First-principles data

Q: What does HSE06 (partly with r2SCAN force constants) + T-matrix and Boltzmann transport give for Ni on Si's site in 4H-SiC in P63mc (4H polytype, hexagonal (h) Si site, charge -2, 2 unpaired electrons, no free-carrier scattering, 1e20 defects/cm³) (remark: the same calculation in r2SCAN missed its lab check on dopants that give free carriers; the defect's scattering is probably a little low; leaves out scattering by the defect's spin or reorientation; from a small supercell, whose images affect the defect strongly)?
A: The lattice thermal conductivity at 300 K (perpendicular to c) is 189 W/(m K) and the lattice thermal conductivity at 300 K (along c) is 163 W/(m K).

Q: What does HSE06 (partly with r2SCAN force constants) + T-matrix and Boltzmann transport give for La substituting for Ga in gallium mononitride (charge state +1, 1 unpaired electron, free-carrier scattering neglected, defect concentration 1×10²⁰ cm⁻³, directionally averaged) (remark: the same calculation in r2SCAN missed its lab check on dopants that give free carriers; leaves out scattering by the defect's spin or reorientation; rough, as its electronic state depends on the k-points)?
A: The lattice thermal conductivity at 300 K (with only the defect's mass change) is 146 W/(m K).

Task: estimate the r2SCAN + T-matrix and Boltzmann transport result for Ir on Zn's site in ZnInGaO4 in R3m (ordered model, charge +3, no free-carrier scattering, averaged over directions) (remark: this method missed its lab check on dopants that give free carriers; the defect's scattering is probably a little low; the real, disordered material conducts heat much less well).
Answer: lattice thermal conductivity at 300 K (1e17 defects/cm³) 24.0 W/(m K), lattice thermal conductivity at 300 K (1e18 defects/cm³) 23.8 W/(m K), lattice thermal conductivity at 300 K (1e19 defects/cm³) 22.2 W/(m K), lattice thermal conductivity at 300 K (1e20 defects/cm³) 16.0 W/(m K) and lattice thermal conductivity at 300 K (1e21 defects/cm³) 8.26 W/(m K)

Task: estimate the HSE06 (partly with r2SCAN force constants) + T-matrix and Boltzmann transport result for C substituting for In in indium mononitride (orientationally averaged, 1×10²⁰ cm⁻³ defects in the +1 charge state, C displaced from the lattice site on relaxation, without phonon–carrier scattering) (remark: the same calculation in r2SCAN missed its lab check on dopants that give free carriers; from a small supercell, whose images affect the defect strongly; rough, as an atom is too loosely held to be harmonic).
Answer: lattice thermal conductivity at 300 K (with only the defect's mass change) 75.4 W/(m K)

Q: What does HSE06 (partly with r2SCAN force constants) + T-matrix and Boltzmann transport give for C in an interstitial position in bixbyite diindium trioxide in Ia-3, No. 206 (q = +4, no scattering by free electrons or holes) (remark: the same calculation in r2SCAN missed its lab check on dopants that give free carriers; the defect's scattering is probably a little low; rough, as it's largely extrapolated to long waves)?
A: The lattice thermal conductivity at 300 K (1e21 defects/cm³) is 4.06 W/(m K).

Task: estimate the HSE06 (partly with r2SCAN force constants) + T-matrix and Boltzmann transport result for O substituting for Te in zinc telluride (neutral charge state, relaxed off-site O, defect density 1e20 cm^-3) (remark: the same calculation in r2SCAN missed its lab check).
Answer: lattice thermal conductivity at 300 K (with only the defect's mass change) 14.6 W/(m K) and lattice thermal conductivity at 300 K (with only the defect's force-constant change) 7.76 W/(m K)

Q: What does r2SCAN + T-matrix and Boltzmann transport give for P in an interstitial position in magnesium monoxide (N_defect = 1e20 cm^-3, charge state -1, free-carrier scattering omitted) (remark: this method missed its lab check on dopants that give free carriers; the defect's scattering is probably a little low)?
A: The lattice thermal conductivity at 300 K (free paths limited by boundaries to 20 nm) is 13.4 W/(m K), the lattice thermal conductivity at 300 K (free paths limited by boundaries to 100 nm) is 18.8 W/(m K) and the lattice thermal conductivity at 300 K (free paths limited by boundaries to 1000 nm) is 24.3 W/(m K).

Task: estimate the r2SCAN + T-matrix and Boltzmann transport result for P in an interstitial position in monoclinic hafnium(IV) oxide in P2_1/c, No. 14 (defects of charge +3, no scattering by free electrons or holes, mean over crystal directions) (remark: this method missed its lab check on dopants that give free carriers; the defect's scattering is probably a little low; the host's anharmonic force constants fit less well than usual).
Answer: lattice thermal conductivity at 300 K (1e17 defects/cm³) 13.0 W/(m K), lattice thermal conductivity at 300 K (1e18 defects/cm³) 13.0 W/(m K), lattice thermal conductivity at 300 K (1e19 defects/cm³) 12.5 W/(m K), lattice thermal conductivity at 300 K (1e20 defects/cm³) 9.73 W/(m K) and lattice thermal conductivity at 300 K (1e21 defects/cm³) 4.90 W/(m K)

Q: What does r2SCAN + T-matrix and Boltzmann transport give for Mn on Ga's site in alpha-Ga2O3 in R-3c (charge +1, 3 unpaired electrons, no free-carrier scattering, averaged over directions) (remark: this method missed its lab check on dopants that give free carriers; the defect's scattering is probably a little low; leaves out scattering by the defect's spin or reorientation)?
A: The lattice thermal conductivity at 300 K (1e17 defects/cm³) is 16.3 W/(m K), the lattice thermal conductivity at 300 K (1e18 defects/cm³) is 16.3 W/(m K), the lattice thermal conductivity at 300 K (1e19 defects/cm³) is 16.3 W/(m K), the lattice thermal conductivity at 300 K (1e20 defects/cm³) is 15.8 W/(m K) and the lattice thermal conductivity at 300 K (1e21 defects/cm³) is 12.7 W/(m K).

Q: What does PBEsol (partly with r2SCAN force constants) + T-matrix and Boltzmann transport give for S substituting for Ge in zinc-blende Ge0.5Si0.5 (ordered host, defect in charge state 0) (remark: the same calculation in r2SCAN missed its lab check; rough, as it's largely extrapolated to long waves; rough, as its electronic state depends on the k-points; the real, disordered material conducts heat much less well; the force constants are rough)?
A: The lattice thermal conductivity at 300 K (1e21 defects/cm³) is 7.99 W/(m K).

Task: estimate the HSE06 (partly with r2SCAN force constants) + T-matrix and Boltzmann transport result for K substituting for Zn in zinc monoxide (defects of charge -1, no scattering by free electrons or holes, mean over crystal directions) (remark: the same calculation in r2SCAN missed its lab check on dopants that give free carriers; the defect's scattering is probably a little low).
Answer: lattice thermal conductivity at 300 K (1e17 defects/cm³) 54.1 W/(m K), lattice thermal conductivity at 300 K (1e18 defects/cm³) 53.6 W/(m K), lattice thermal conductivity at 300 K (1e19 defects/cm³) 49.6 W/(m K), lattice thermal conductivity at 300 K (1e20 defects/cm³) 34.7 W/(m K) and lattice thermal conductivity at 300 K (1e21 defects/cm³) 14.8 W/(m K)

Task: estimate the HSE06 (partly with r2SCAN force constants) + T-matrix and Boltzmann transport result for P in an interstitial position in α-aluminum(III) oxide in R-3c, No. 167 (direction-averaged, q = -1, n_def = 1e20 cm⁻³, carrier-phonon scattering not included) (remark: the same calculation in r2SCAN missed its lab check on dopants that give free carriers; the defect's scattering is probably a little low).
Answer: lattice thermal conductivity at 300 K (free paths limited by boundaries to 20 nm) 9.21 W/(m K), lattice thermal conductivity at 300 K (free paths limited by boundaries to 100 nm) 13.3 W/(m K) and lattice thermal conductivity at 300 K (free paths limited by boundaries to 1000 nm) 18.9 W/(m K)

Q: What does PBEsol (partly with r2SCAN force constants) + T-matrix and Boltzmann transport give for Cl on N's site in BN in F-43m (neutral) (remark: the same calculation in r2SCAN missed its lab check; from a small supercell, whose images affect the defect strongly)?
A: The lattice thermal conductivity at 300 K (1e17 defects/cm³) is 866 W/(m K), the lattice thermal conductivity at 300 K (1e18 defects/cm³) is 840 W/(m K), the lattice thermal conductivity at 300 K (1e19 defects/cm³) is 684 W/(m K), the lattice thermal conductivity at 300 K (1e20 defects/cm³) is 360 W/(m K) and the lattice thermal conductivity at 300 K (1e21 defects/cm³) is 145 W/(m K).

Task: estimate the PBEsol (partly with r2SCAN force constants) + T-matrix and Boltzmann transport result for interstitial P in β-Si3N4 in P63/m (charge +2, 1 unpaired electron, no free-carrier scattering, 1e20 defects/cm³, averaged over directions) (remark: the same calculation in r2SCAN missed its lab check on dopants that give free carriers; the defect's scattering is probably a little low; leaves out scattering by the defect's spin or reorientation; this method makes the pure crystal's conductivity far too high).
Answer: lattice thermal conductivity at 300 K (with only the defect's force-constant change, as if it had no mass) 102 W/(m K)

Q: What does HSE06 (partly with r2SCAN force constants) + T-matrix and Boltzmann transport give for Ni substituting for Ga in gallium monoarsenide (neutral defect with 3 unpaired electrons, concentration 1 × 10²⁰ cm⁻³) (remark: the same calculation in r2SCAN missed its lab check; leaves out scattering by the defect's spin or reorientation; from a small supercell, whose images affect the defect strongly)?
A: The lattice thermal conductivity at 300 K (with only the defect's mass change) is 45.6 W/(m K) and the lattice thermal conductivity at 300 K (with only the defect's force-constant change) is 28.9 W/(m K).

Q: What does HSE06 (partly with r2SCAN force constants) + T-matrix and Boltzmann transport give for As substituting for O in monoclinic zirconium(IV) oxide (threefold-coordinated O site, charge state +5, As relaxed off-site into an interstitial–vacancy-like configuration, free-carrier scattering neglected, defect concentration 1×10²⁰ cm⁻³, directionally averaged) (remark: the same calculation in r2SCAN missed its lab check on dopants that give free carriers; the host's anharmonic force constants fit less well than usual)?
A: The lattice thermal conductivity at 300 K (with only the defect's mass change) is 9.88 W/(m K).

Q: What does PBEsol (partly with r2SCAN force constants) + T-matrix and Boltzmann transport give for Ta in an interstitial position in elemental silicon (charge state +2, 3 unpaired electrons, free-carrier scattering neglected, defect concentration 1 × 10²⁰ cm⁻³) (remark: the same calculation in r2SCAN missed its lab check on dopants that give free carriers; leaves out scattering by the defect's spin or reorientation)?
A: The lattice thermal conductivity at 300 K (free paths limited by boundaries to 20 nm) is 9.53 W/(m K), the lattice thermal conductivity at 300 K (free paths limited by boundaries to 100 nm) is 15.2 W/(m K) and the lattice thermal conductivity at 300 K (free paths limited by boundaries to 1000 nm) is 21.1 W/(m K).